Computed values

r2SCAN meta-GGA run on BeAuAlO₃ (R3m) finished: V/N = 9.7 Å³ per atom
r2SCAN meta-GGA run on MgNbB4 (P6/mmm) finished: V/N = 9.4 Å³ per atom
HSE06+D3 run on Sc2CBr2 (P-3m1) finished: V/N = 19.1 Å³ per atom
r2SCAN meta-GGA run on CsTlO(CO3) (P-6) finished: V/N = 16.7 Å³ per atom